compound & space group & functional & atomic volume [Å3/atom] \\
\hline
hexagonal BaAg$_{2}$Ga$_{3}$ & P6/mmm & PET-OMat-S (machine-learned potential) & 22.2 \\